Simulation summary

Q: What does TM give for the (110) surface of CaPtH4 (Immm) (12.0 Å film)?
A: The valence band maximum below the vacuum level is 5.67 eV.

Q: What does r2SCAN+D3(BJ) give for the (010) surface of Cu2O3 (Fdd2) (11.9 Å film)?
A: The valence band maximum below the vacuum level is 6.90 eV.

Task: estimate the r2SCAN+D4 result for the (11-20) surface plane of LuBiO3 (R3c, no. 161) (thickness t = 5.9 Å).
Answer: valence band maximum below the vacuum level 5.39 eV

Task: estimate the HSE12s result for the (010) surface plane of Bi2Te2Se (P2_1/m, no. 11) (thickness t = 6.5 Å) (remark: doubtful: the cell's symmetry or starting geometry may have kept it from a lower structure).
Answer: valence band maximum below the vacuum level 5.42 eV

Task: estimate the HISS+SOC result for a 2D slab of In4S2Se3Te (remark: doubtful).
Answer: valence band maximum below the vacuum level 6.49 eV

Task: estimate the sX-LDA result for the (010) surface plane of MgZnS2 (Pmc2_1, no. 26) (thickness t = 20.3 Å).
Answer: valence band maximum below the vacuum level 6.85 eV

Task: estimate the LDA result for the (100) surface of MgSO4 (I-4) (10.4 Å film).
Answer: valence band maximum below the vacuum level 8.15 eV

Task: estimate the HSE06 result for the (100) surface plane of GaAlSb2 (Pmn2_1, no. 31) (thickness t = 4.3 Å).
Answer: valence band maximum below the vacuum level 5.66 eV

Task: estimate the LDA result for a 2D slab of SnTeS4 (C2/m, no. 12) (3L).
Answer: valence band maximum below the vacuum level 5.94 eV

Task: estimate the HSE06 result for the (010) surface of GaAlAsSb (Pmm2) (6.3 Å film).
Answer: valence band maximum below the vacuum level 5.13 eV

Q: What does N12-SX give for a (11-20)-cut slab of BaTiF6 (roughly 7 angstroms thick)?
A: The valence band maximum below the vacuum level is 10.93 eV.

Task: estimate the sX-LDA result for a (001)-cut slab of TiSe2 (roughly 8 angstroms thick).
Answer: valence band maximum below the vacuum level 5.84 eV